First-principles data

crystal  space group  system  method  remark  result
orthorhombic CaGa₂SiP₂N₂  No. 42  -  PBEsol  -  GH 52.03 GPa; isotropic Young's modulus in the Voigt–Reuss–Hill (VRH) scheme 133.3 GPa; maximum zone-centre vibrational frequency of the computational cell 775.2 1/cm; Poisson's ratio from the Hill-averaged bulk and shear moduli 0.282; isotropic aggregate VP 6.635 km/s; polycrystalline transverse sound velocity 3.659 km/s
rhombohedral BeCdSSe  No. 160  -  PBEsol  -  reciprocal of the direction-averaged inverse hole effective mass 0.332 m_0; GH 25.83 GPa; isotropic Young's modulus in the Voigt–Reuss–Hill (VRH) scheme 68.18 GPa; stiffness matrix element C11 87.54 GPa; stiffness matrix element C12 40.59 GPa
cubic BaSrZnWO₆  No. 216  -  PBEsol  -  frequency of the lowest Γ-point optical mode (negative values denote imaginary frequencies) -93.81 1/cm
orthorhombic Cd₂HgSnS₄  No. 25  -  WC  -  formation energy from the elements -0.43 eV/atom
SrZn2F6  C2/m  -1.2% biaxial strain in the (001) plane  DD-r²SCANH  -  calculated band gap 10.68 eV
cubic Ca₂VO₄  No. 227  -  r2SCAN  doubtful: the run may have ended in a false, metastable or unconverged electronic or spin state  average DOS within approximately ±0.4 eV of the Fermi level 0.391 states/eV per atom; spin polarisation near the Fermi level 100 %
monoclinic Cu₂AgZn  No. 6  -  PBEsol  -  average DOS within approximately ±0.2 eV of the Fermi level 0.259 states/eV per atom; GH 41.75 GPa; isotropic Young's modulus in the Voigt–Reuss–Hill (VRH) scheme 113.7 GPa; unscreened plasma energy averaged over polarisation directions 7.821 eV; ρ0λ averaged over transport directions 9.213 10⁻¹⁶ Ω m²; Poisson's ratio from the Hill-averaged bulk and shear moduli 0.362
RbSnInF6  P1  -  PBEsol  doubtful  cell parameter a 5.203 Å
Sc2In2AlN5  C2/m  -  GAM  doubtful  reciprocal of the direction-averaged inverse hole effective mass 0.668 m_0
rhombohedral ZnMn₃Te₄  No. 160  -  r2SCAN  not the ground state  density ρ 4.895 g/cm3; mean NN distance 2.718 Å; cell parameter a 4.455 Å; c 43.86 Å; mean Mn-site bond distance (CN = 4) 2.747 Å
triclinic SiAsS  No. 2  -1.2% strain applied along the [100] axis  HSE06+D3  without LO-TO splitting  highest-frequency Γ mode without LO–TO splitting 559 1/cm
Na2Ga2S3Se  R3m  on the lattice of In2Ga2S3Se  LDA  -  average DOS within approximately ±0.2 eV of the Fermi level 0.666 states/eV per atom